Simulation summary

Calculations on ilmenite TiSnO₃ with HSE06+D3 yield a total magnetic moment per atom of 0.00 Bohr magnetons per atom.
Calculations on Na₂Er(CO₃)(PO₄) (P2₁/m, #11) with PBE0, of the electrons alone, at long wavelengths yield a refractive index anisotropy (Δn) of 0.047 and an optical refractive index of 1.522.
With linear response in r²SCAN, we obtain for LaRhGa₄ (Pmma, #51) (spin-orbit: if heavy) an electron-phonon interaction constant λ of 0.44.
With strained cells' stresses (r²SCAN), we obtain for HgBe₂Se₃ (Cc, #9) a longitudinal elastic constant supplied to AMSET of 115 GPa.